First-principles data

Calculations on AuIn₁₁Rb₈ (space group #176) with r2SCAN meta-GGA yield a ρ_calc of 4.40 g/cc, an E_compound − E_competing phases of 0 meV/atom and an atomization energy per atom of 2.07 eV/atom.
Calculations on ordered Hg₀.₂Cd₀.₈O (space group #87) with r2SCAN meta-GGA yield a ρ_calc of 9.12 g/cc, an E_compound − E_competing phases of 46 meV/atom, an atomization energy per atom of 2.94 eV/atom and an electronic density of states at the Fermi level N(E_F) of 0.07 per eV per atom.
With r2SCAN+rVV10, we obtain for F₆HgSb (space group #2) a ρ_calc of 5.80 g/cc, an E_compound − E_competing phases of 100 meV/atom and an atomization energy per atom of 3.25 eV/atom.
With r2SCAN+rVV10, we obtain for In₄STe₂ (space group #58) a ρ_calc of 6.00 g/cc, an E_compound − E_competing phases of 34 meV/atom and an atomization energy per atom of 3.09 eV/atom.